Simulation summary

| Crystal | Case | Functional | Remark | Polar cation–anion off-centring along the film normal in cation layer 13 [Å] | Polar cation–anion off-centring along the film normal in cation layer 14 [Å] | Polar cation–anion off-centring along the film normal in cation layer 15 [Å] | Polar cation–anion off-centring along the film normal in cation layer 16 [Å] |
|---|---|---|---|---|---|---|---|
| short-circuited Cr(001)/BaTiO3(001)/Cr(001) capacitor with a tetragonal P4mm film | 16 cation planes thick, ending in TiO2 below and BaO above, bcc Cr strained to fit the film, abrupt single-domain model, polarized away from the top interface, reached by spontaneous reversal from the opposite polarity, planes counted from the interface that the polarization points away from | r²SCAN+rVV10 | not checked against measurements | 0.11 | 0.12 | 0.10 | 0.08 |